DFT results

We ran DD-r2SCAN on a defect pair of a substitutional Be dopant and H in an interstitial position (Be_C–H_i) in cubic diamond (C) (most stable configuration of each charge state) and found that its minimum principal component of the elastic dipole tensor, charge state -1, Fermi level at the valence band maximum (positive for expansion) is 12.0 eV, its middle principal elastic dipole moment at charge -1, Fermi level at VBM (sign convention: positive expands the crystal) is 18.7 eV and its highest principal component of the elastic dipole tensor, P_max (charge state -1, Fermi level at the valence band maximum, positive for expansion of the host) is 21.3 eV.
We ran DFT-PBEsol on a defect pair of a N substitutional on O and an O vacancy (NO–VO) in bromellite (BeO) (minimum-energy geometry along the jump path) (remark: a rival form or path lies close; not checked against measurements) and found that its minimum principal component of the elastic dipole tensor, charge state -1, Fermi level at the valence band maximum (positive for expansion) is -4.2 eV, its middle principal elastic dipole moment at charge -1, Fermi level at VBM (sign convention: positive expands the crystal) is 3.3 eV and its highest principal component of the elastic dipole tensor, P_max (charge state -1, Fermi level at the valence band maximum, positive for expansion of the host) is 4.0 eV.
When a defect pair of a C substitutional on O and a C substitutional on O (CO–CO) in ordered Hf0.5Zr0.5O2 (space group Pc) (ordered alloy, ground-state structure in each charge state) is calculated with DD-r2SCAN (remark: not checked against measurements), the minimum principal component of the elastic dipole tensor, charge state +2, Fermi level at the valence band maximum (positive for expansion) is 4.2 eV, the middle principal elastic dipole moment at charge +2, Fermi level at VBM (sign convention: positive expands the crystal) is 6.5 eV and the highest principal component of the elastic dipole tensor, P_max (charge state +2, Fermi level at the valence band maximum, positive for expansion of the host) is 21.2 eV.
When a defect pair of a Ca substitutional on Al and an O vacancy (CaAl–VO) in corundum (Al2O3) (most stable configuration of each charge state) is calculated with DFT (r2SCAN) (remark: not checked against measurements), the minimum principal component of the elastic dipole tensor, charge state +1, Fermi level at the valence band maximum (positive for expansion) is 9.7 eV, the middle principal elastic dipole moment at charge +1, Fermi level at VBM (sign convention: positive expands the crystal) is 15.4 eV and the highest principal component of the elastic dipole tensor, P_max (charge state +1, Fermi level at the valence band maximum, positive for expansion of the host) is 20.2 eV.